* the aqueous cleavage of the Ti-O bond of Ti(OH)3-OSi(OH)3 (a cluster model of a silicate of Ti) by HF with H3O⁺, 3 further explicit waters, etchant at 1 mol/L, its parts already together, a path on which the metal first binds the new group: r2SCAN-D4/SMD//B3LYP-D4 (remark: this method missed its lab check; the metal has fewer neighbors than in many solids, so may react far more easily than its film; the metal may hold too few waters; ωB97M-V's barriers on metals are below measured ones; forms with a further bridge, which can be much lower, were left out) activation free energy at 25 °C (largest rise from the reactants or any earlier minimum) 44.4 kJ/mol, per-bond log10 TST rate (rate in s⁻¹) for 1 M preassociated etchant at T = 25 °C 5.0
* GaN(0001), with OH on three in four of the top Ga atoms and H2O on the rest, surface Ga atom (bonded to 3 N, and to 2 F of the adsorbate; 1.8 Å below the adsorbate-free surface's top heavy atom) beside reacted MoF6 (turned into F6MoO (with O from the slab, on Ga)), coverage 0.95 per nm²: HSE06 ΔSCF on r2SCAN+rVV10 geometries (remark: its lab check passed, but had no case like this; the slab has an unscreened polarization field; the surface is metastable, as it has a lower form; the slab's own field lowers the top's lines by roughly 0.2 eV against the substrate's; other products may be lower) Ga 2p3/2 core-level shift with respect to the substrate line 0.51 eV
* TiN(100) + 2.8 S/nm² (adsorbed on the bare surface), reaction H2S(g) → S(surface) + H2(g), lateral cell area of 0.71 nm²: rev-vdW-DF2//r2SCAN+rVV10 (remark: not checked against measurements; a rebuilt layer, which a real surface needn't reach) average reaction energy from zero to this coverage -0.57 eV
* isolated Au adatom at the A-type step (square microfacet) of Ru(0001): r2SCAN+rVV10 (remark: this method missed its lab check on barriers; the program warned about an electronic state; the slab's magnetism may be an artefact) ledge diffusion barrier, hopping at the foot of the step 0.421 eV